Compound & Space group & Case & Theory & Remark & Result & observed \\
\hline
RbLiSe & P4/nmm & carriers: holes & HSE06 with spin-orbit coupling where it matters, averaged at 300 K & - & average effective mass of holes with the HSE06 hybrid functional 1.05 m_e & - \\
Be$_4$TiN$_4$ & C2/c & - & r²SCAN & - & volume per atom 8 Å³/atom & - \\
LaPr2AlN4 & Ima2 & - & HSE06 & 4f levels left out & theoretical minimum direct band gap 1.75 eV; theoretical E$_{gap}$ with SO coupling 1.67 eV & - \\
SnMoO$_4$F$_2$ & P$\bar{1}$ & - & r²SCAN+rVV10 & - & theoretical bandgap energy 2.3 eV & - \\
Sb$_4$O$_4$F & Cm & without spin polarization & r²SCAN+rVV10 & - & formation enthalpy -1.3 eV/atom & - \\
ordered In$_{0.25}$Ga$_{0.75}$Sb & P$\bar{4}$3m & - & HSE06 & - & theoretical bandgap energy 0.5 eV & In0.25Ga0.75Sb (alloy, F-43m): band gap 0.5 eV (polycrystal, 300 K, electrical and optical) \\
Ba3Cu2In2O5Se2 & I4/mmm & (105) surface & r²SCAN & - & surface energy σ 0.7 J/m2 & - \\
YGe$_{15}$Si$_2$ & P$\bar{3}$m1 & - & PBEsol & - & net spin moment 0.0 μ_B/atom & - \\
YSiTe$_3$ & P$\bar{1}$ & - & r²SCAN+rVV10 & - & volume per atom 34 Å³/atom & - \\
Cs2MgGeTe4 & Fddd & - & r²SCAN+rVV10 & - & formation enthalpy -0.8 eV/atom & - \\
CaNiSi (100) surface & P2$_1$/c & slab: large & r²SCAN & - & r²SCAN ΔE$_{ads}$(H) -0.50 eV; r²SCAN ΔE$_{ads}$(N) -0.52 eV; E$_{ads}$(H) − E$_{ads}$(N) (r2SCAN) 0.02 eV & - \\
HfWC$_2$ & R3m & - & r²SCAN & - & elastic shear modulus 225 GPa; E 546 GPa & - \\
NiRuGa$_2$ & P4/mmm & - & r²SCAN & - & volume per atom 13 Å³/atom & - \\
Rb$_7$Ce$_4$GdS$_{12}$ & P2/m & - & r²SCAN+rVV10 & - & B$_0$ 40 GPa & - \\
BeGeP$_2$ (112) surface & I$\bar{4}$2d & - & r²SCAN & may be polar & surface energy σ 1.3 J/m2 & - \\
Nd$_2$Ti$_3$O$_9$ (100) surface & Cm & - & r²SCAN & - & surface energy σ 1.2 J/m2 & - \\